DFT results

compound  case  functional  remark  result
amorphous In-Ga-Zn-O (In:Ga:Zn = 1:1:4)  O atom (bonded to 2 In, 1 Ga and 1 Zn; 2.78 Å from the defect) at an O vacancy holding one H (charge +1; as H on metal; the missing O was bonded to 1 Ga and 3 Zn; nearest metals Ga at 1.7 Å, Zn at 1.9 Å, Zn at 2.5 Å, Zn at 2.6 Å and Zn at 3.2 Å)  r2SCAN meta-GGA  such values missed their lab check; a learned potential made the glass; includes a lasting rearrangement of the glass  quadrupole coupling C_Q of ¹⁷O -1.84 MHz; field-gradient asymmetry η 0.61
amorphous Ga2O3  O atom (bonded to 3 Ga; 3.91 Å from the defect) at an O vacancy (charge 0; the missing O was bonded to 4 Ga; nearest metals Ga at 1.5 Å, Ga at 1.8 Å, Ga at 2.3 Å, Ga at 2.3 Å and Ga at 3.4 Å)  r2SCAN meta-GGA  such values missed their lab check; a learned potential made the glass  quadrupole coupling C_Q of ¹⁷O 5.95 MHz; field-gradient asymmetry η 0.43
amorphous In-Ga-Zn-O (In:Ga:Zn = 1:2:1)  O atom (bonded to 1 In, 1 Ga and 1 Zn; 3.23 Å from the defect) at an O vacancy (charge +2; the missing O was bonded to 3 In; nearest metals In at 2.3 Å, In at 2.5 Å, In at 2.7 Å, Ga at 3.3 Å and Ga at 3.9 Å)  LAK on r²SCAN geometries  such values missed their lab check; a learned potential made the glass  quadrupole coupling C_Q of ¹⁷O 5.00 MHz
amorphous In-Ga-Zn oxide (In:Ga:Zn = 5:1:6)  O atom (bonded to 1 In and 3 Zn; 3.54 Å from the defect) at an O vacancy (charge +2; the missing O was bonded to 2 In and 1 Zn; nearest metals Zn at 2.1 Å, In at 2.4 Å, In at 2.4 Å, Zn at 3.0 Å and In at 3.3 Å)  HSE06 on r²SCAN geometries  such values missed their lab check; a learned potential made the glass; includes a lasting rearrangement of the glass; the sign means little, as η is near 1  quadrupole coupling C_Q of ¹⁷O -2.20 MHz
a-In-Ga-O (cation ratio In:Ga = 1:1)  O atom (bonded to 2 In and 2 Ga; 2.82 Å from the defect) at an O vacancy (charge 0; the missing O was bonded to 1 In and 2 Ga; nearest metals Ga at 1.6 Å, In at 1.6 Å, Ga at 2.7 Å, Ga at 3.0 Å and In at 3.2 Å)  LAK on r²SCAN geometries  such values missed their lab check; a learned potential made the glass  quadrupole coupling C_Q of ¹⁷O -2.31 MHz
a-InGaZnO<sub>4</sub> at a low density of 4.75 g/cm³  O atom (bonded to 1 In and 3 Zn; to 1 In and 2 Zn without the defect; 3.93 Å from the defect) at an O vacancy (charge +2; the missing O was bonded to 1 In, 1 Ga and 2 Zn; nearest metals Zn at 2.0 Å, Ga at 2.1 Å, Zn at 2.1 Å, In at 2.9 Å and Zn at 3.1 Å)  LAK on r²SCAN geometries  such values missed their lab check; a learned potential made the glass  quadrupole coupling C_Q of ¹⁷O -2.76 MHz
amorphous In-Ga-Zn-O (In:Ga:Zn = 2:2:1)  O atom (bonded to 4 In; 2.82 Å from the defect) at interstitial H (charge -1; as H on metal; nearest metals Zn at 1.6 Å, In at 2.0 Å, In at 3.3 Å, Ga at 3.4 Å and In at 3.6 Å)  LAK on r²SCAN geometries  such values missed their lab check; a learned potential made the glass; usually not the lowest form at this charge; includes a lasting rearrangement of the glass  quadrupole coupling C_Q of ¹⁷O 1.17 MHz
a-In-Ga-O (cation ratio In:Ga = 1:2)  O atom (bonded to 3 Ga; 3.43 Å from the defect) at interstitial H (charge -1; as a hydroxyl; nearest metals Ga at 2.4 Å, In at 2.5 Å, In at 2.8 Å, Ga at 2.9 Å and Ga at 3.0 Å)  LAK on r²SCAN geometries  such values missed their lab check; a learned potential made the glass; it may ionize in a larger cell; metals trap two of the electrons, and in HSE06 such forms are almost never as stable as charge +1  quadrupole coupling C_Q of ¹⁷O 4.02 MHz
amorphous In-Ga-Zn-O (In:Ga:Zn = 4:2:3)  O atom (bonded to 1 Ga and 2 Zn; to 1 In, 1 Ga and 2 Zn without the defect; 2.74 Å from the defect) at an O vacancy (charge +2; the missing O was bonded to 1 In, 1 Ga and 2 Zn; nearest metals Zn at 2.3 Å, Zn at 2.3 Å, Ga at 2.9 Å, Ga at 3.2 Å and In at 3.7 Å)  r2SCAN meta-GGA  such values missed their lab check; a learned potential made the glass; includes a lasting rearrangement of the glass  quadrupole coupling C_Q of ¹⁷O 4.86 MHz; field-gradient asymmetry η 0.88
amorphous In-Ga-Zn-O (In:Ga:Zn = 1:1:2)  O atom (bonded to 2 In and 2 Ga at 1.87 to 2.50 Å), quenched, defect-free, sample ID 1  HSE06 on r²SCAN geometries  such values missed their lab check; a learned potential made the glass  quadrupole coupling C_Q of ¹⁷O 4.40 MHz
amorphous In-Ga-Zn-O (In:Ga:Zn = 2:1:2)  O atom (bonded to 2 In and 2 Zn; 3.55 Å from the defect) at an O vacancy holding one H (charge +1; as H on metal; the missing O was bonded to 3 In and 1 Ga; nearest metals Ga at 1.8 Å, In at 2.4 Å, In at 2.5 Å, In at 2.5 Å and Ga at 3.6 Å)  HSE06 on r²SCAN geometries  such values missed their lab check; a learned potential made the glass  quadrupole coupling C_Q of ¹⁷O 2.06 MHz
a-In-Zn-O (cation ratio In:Zn = 1:2)  O atom (bonded to 1 In and 3 Zn at 1.90 to 2.37 Å), quenched, defect-free, sample ID 2  HSE06 on r²SCAN geometries  such values missed their lab check; a learned potential made the glass  quadrupole coupling C_Q of ¹⁷O -3.03 MHz